Simulation summary

## Zr2AuAg (I4/mmm, No. 139), in the Zr2AuZn lattice
DFT-r2SCAN results
density of states within about 0.2 eV of the Fermi energy: 0.991 states/eV per atom
mean Fermi speed: 5.172 10⁵ m/s
intraband plasma frequency ωp (E ∥ c): 6.138 eV
direction-averaged ρλ: 6.704 10⁻¹⁶ Ω m²
(ρλ)_ab: 6.127 10⁻¹⁶ Ω m²
(ρλ)_c: 8.259 10⁻¹⁶ Ω m²

## YRh2Sn (I4/mmm, No. 139)
PBEsol+SOC results
density of states within about 0.2 eV of the Fermi energy: 0.428 states/eV per atom